Calculated properties

crystal  symmetry  case  theory  remark  result
LaLuO3  P3m1  -  DFT-PBE  doubtful  hole mass (harmonic mean over directions) 1.152 m_e
ordered WSe<sub>0.25</sub>S<sub>1.75</sub>  Cm, no. 8  under biaxial strain of -1.6% in the (100) plane  PBE+D3(BJ)  -  hole mass (harmonic mean over directions) 0.732 m_e; energy relative to the unstrained cell 8.804 meV/atom; mean in-plane stress, positive in tension -4.982 GPa
CdHgC<sub>2</sub>O<sub>6</sub>  R-3, no. 148  under biaxial strain of +3% in the (0001) plane  DFT-PBE  -  hole mass (harmonic mean over directions) 1.776 m_e; energy relative to the unstrained cell 8.908 meV/atom; mean in-plane stress, positive in tension 3.918 GPa
MgCdSn<sub>2</sub>O<sub>6</sub> (magnesium cadmium tin oxide)  R3, no. 146  at 16 GPa  DFT-PBE  -  hole mass (harmonic mean over directions) 2.229 m_e
ordered Al<sub>0.25</sub>Ga<sub>0.75</sub>P  P-43m, no. 215  under biaxial strain of +1.2% in the (001) plane  WC  -  hole mass (harmonic mean over directions) 0.234 m_e
K<sub>2</sub>ZrO<sub>3</sub> (potassium zirconium oxide)  Pnma, no. 62  strained +6.75% in shear between [001] and [010]  DFT (LDA)  -  hole mass (harmonic mean over directions) 2.471 m_e
Li<sub>8</sub>SnO<sub>6</sub> (lithium tin oxide)  P6<sub>3</sub>cm, no. 185  -  DFT-PBE  -  hole mass (harmonic mean over directions) 2.029 m_e
ordered Ga<sub>0.5</sub>Al<sub>0.5</sub>P  P3m1, no. 156  +0.75% axial strain in the [11-20] direction  MS2  -  hole mass (harmonic mean over directions) 0.342 m_e; energy relative to the unstrained cell 0.498 meV/atom; uniaxial stress, positive in tension 1.043 GPa
Pb<sub>2</sub>TiSnO<sub>6</sub> (lead titanium tin oxide)  I4mm, no. 107  at 1.5 GPa  DFT-PBE  -  hole mass (harmonic mean over directions) 0.685 m_e
TiSi<sub>3</sub>O<sub>8</sub>  P-4m2, no. 115  -1% axial strain in the [001] direction  DFT-PBEsol  -  hole mass (harmonic mean over directions) 1.531 m_e; energy relative to the unstrained cell 0.403 meV/atom; uniaxial stress, positive in tension -0.637 GPa
GaInSSe  -  isolated sheet, +2% uniaxial strain along the shortest lattice vector, other dimensions fixed  PBEsol+D3(BJ)  -  hole mass (harmonic mean over directions) 0.280 m_e; energy relative to the unstrained cell 2.445 meV/atom; uniaxial stress, positive in tension 1.252 N/m
CsTlCl<sub>3</sub> (cesium thallium chloride)  Fm-3m, no. 225  -  GLLB-SC  -  hole mass (harmonic mean over directions) 0.650 m_e